DFT results

According to PBEsol on HSE06 geometries, Sc_Ga-Cd_Ga in wurtzite GaN (charge 0, spin 1/2, about Cs symmetry, nucleus: Ga with 4 N at 1.93 to 1.95 Å, 1.95 Å from the atom with the most spin, mean of 2 alike) (remark: the isotropic part lacks core polarization) has an isotropic hf interaction constant a of ⁶⁹Ga of -45.0 MHz and an anisotropic part (A∥ − a_iso)/2 of the ⁶⁹Ga hyperfine interaction of 1.80 MHz.